- orthorhombic Ra3SrTe4 (No. 65): PET-MAD-S 1.6 (machine-learned potential) (remark: without LO-TO splitting) top optical phonon 108 cm-1
- trigonal InGa3Te3Se (No. 156): rVV10 (remark: without LO-TO splitting) top optical phonon 265 cm-1
- tetragonal SrAl2S4 (No. 97): DFT-PBEsol (remark: without LO-TO splitting) top optical phonon 508 cm-1
- tetragonal CuZn2GaS4 (No. 82): DFT-PBEsol (remark: without LO-TO splitting) top optical phonon 356 cm-1